According to r²SCAN+rVV10, Co1 Cu1 Mg1 Ni1 Se4 in Cmm2 has a net magnetic moment of 0.1 μB per atom.

According to DFT (r2SCAN), Ge1 Hf6 in I4/mmm has a net magnetic moment of 0.0 μB per atom.

According to r²SCAN+rVV10, As2 Cu1 Mg1 Y1 in P3m1 has a net magnetic moment of 0.0 μB per atom.

According to DFT (r2SCAN), Cu2 Ge2 O5 in P2/m has a net magnetic moment of 0.0 μB per atom.

At the DFT (r2SCAN) level, SrZn2MoN4 in Pnma shows a net magnetic moment of 0.0 μB per atom.

According to r²SCAN+U+rVV10, SnVF4 in Pc (remark: the magnetic order is undecided) has a net magnetic moment of 0.3 μB per atom.

According to r²SCAN+rVV10, WRh3As5 in Pnma has a net magnetic moment of 0.0 μB per atom.

According to DFT (r2SCAN), Ag1 Au2 Ga1 in Pnma has a net magnetic moment of 0.0 μB per atom.

At the r²SCAN+rVV10 level, Nb2SiO7 in P2/c shows a net magnetic moment of 0.0 μB per atom.

According to r²SCAN+U, La1 O6 Ti3 in P2₁/c has a net magnetic moment of 0.0 μB per atom.

According to r²SCAN+rVV10, Te2Br in C2/m has a net magnetic moment of 0.0 μB per atom.

At the DFT (r2SCAN) level, Fe6 Ga1 Ge3 Ir2 in I4̄m2 shows a net magnetic moment of 0.0 μB per atom.

According to DFT (r2SCAN), Si3 Sr1 W5 in Pmma (remark: the magnetic order is undecided) has a net magnetic moment of 0.0 μB per atom.

At the r²SCAN+U level, Au1 O6 V3 in C2/m (remark: the magnetic order is undecided) shows a net magnetic moment of 0.3 μB per atom.

At the DFT (r2SCAN) level, Ca3 Cu2 Ru1 in P2₁/m shows a net magnetic moment of 0.0 μB per atom.

According to r²SCAN+U, Al1 Co2 La1 O5 in P4/n has a net magnetic moment of 0.0 μB per atom.

According to r²SCAN+rVV10, Pb1 Sn1 Te2 in R3̄m has a net magnetic moment of 0.0 μB per atom.

At the r²SCAN+rVV10 level, As1 Cu2 F1 in P2₁ shows a net magnetic moment of 0.0 μB per atom.

According to DFT (r2SCAN), Fe1 Mn1 Zr1 in Amm2 has a net magnetic moment of 1.0 μB per atom.

According to r²SCAN+rVV10, Cl7 Pr1 Zr1 in C2/m (remark: 4f moments left out) has a net magnetic moment of 0.0 μB per atom.

According to HSEsol, ordered Cs₂SbI₀.₅BrCl₄.₅ in P4/mmm has a net magnetic moment of 0.0 μB per atom.

At the DFT (r2SCAN) level, Cu1 Mg1 O3 Y1 in P2₁/c shows a net magnetic moment of 0.0 μB per atom.

At the DFT (r2SCAN) level, Mo1 Ti3 in Fm3̄m shows a net magnetic moment of 0.7 μB per atom.

At the DFT (r2SCAN) level, Cu2 O5 Ti2 in P1̄ shows a net magnetic moment of 0.0 μB per atom.